Computed values

orthorhombic BaGaBO4 (No. 62)
functional: GGA-PBEsol
remark: doubtful: two programs disagree under PBEsol
hole eff. mass (directional harmonic avg.): 2.326 m0